First-principles data

Crystal; Space group; Functional; Result
Pb2ZrTiO6; R3; DFT (r2SCAN); "n-type DOS effective mass 7.1 mₑ; electron effective density of states (Nc) at 300 K 4.8e+20 cm⁻³; E_CB2 − E_CB1 0.00 eV; effective mass (holes) 0.98 mₑ; DOS effective mass m*_DOS (holes) 1.9 mₑ; N_V (300 K) 6.7e+19 cm⁻³"
SrMg2AuGe; I4mm; DFT (r2SCAN); "EFG tensor eigenvalue V_zz for Sr 4.98 ×10²¹ V/m²; strontium electric field gradient (EFG) asymmetry parameter 0.00; magnitude of the Sr quadrupole coupling constant 36.8 MHz; maximum strontium nuclear quadrupole resonance (NQR) frequency 6.13 MHz; EFG tensor eigenvalue V_zz for Mg -0.23 ×10²¹ V/m²; magnesium electric field gradient (EFG) asymmetry parameter 0.87"
C8H15ClN2O; P-1; r2SCAN+rVV10; E_form -0.2 eV/atom
KCeMgBr6; P-31c; r2SCAN+U; μ_Ce 1.01 μ_B